DFT results

We ran LAK on r²SCAN geometries on a Ga atom (bonded to 5 O; to 4 O without the defect; 3.71 Å from the defect) at interstitial H (charge -1; as H on metal; nearest metals Ga at 1.5 Å, Ga at 2.6 Å, Ga at 2.8 Å, Ga at 3.1 Å and Zn at 3.1 Å) in Ga-Zn-O in the amorphous phase (Ga:Zn at. ratio 2:1) (remark: such values missed their lab check; a learned potential made the glass; usually not the lowest form at this charge; includes a lasting rearrangement of the glass) and found that its ⁷¹Ga quadrupole coupling constant (C_Q) is -7.8 MHz.

We ran LAK on r²SCAN geometries on a Ga atom (bonded to 6 O; 3.74 Å from the defect) at an O vacancy (charge +2; the missing O was bonded to 1 In, 2 Ga and 1 Zn; nearest metals In at 2.4 Å, Ga at 2.5 Å, Zn at 2.7 Å, Ga at 2.8 Å and Zn at 3.2 Å) in amorphous In-Ga-Zn oxide (In:Ga:Zn = 1:4:1) (remark: such values missed their lab check; a learned potential made the glass; includes a lasting rearrangement of the glass) and found that its ⁷¹Ga quadrupole coupling constant (C_Q) is -16.8 MHz.